Simulation summary

GGA-PBEsol run on SrIn₅ (P6/mmm) finished: lattice constant a = 5.171 Å, lattice constant c = 6.913 Å, density = 6.865 g/cm³, mean distance to the nearest neighbour = 3.129 Å
SG4 run on Cd₂Si₂PAs₃ (C2) finished: formation energy = -0.09 eV/atom
GGA-PBEsol run on Mg₂Zn₂Se₃Te (Cm) finished: mean electron effective mass = 0.13 m_e
r2SCAN+D3(BJ) run on WSTe (R3m) finished: volume = 21.4 Å³/atom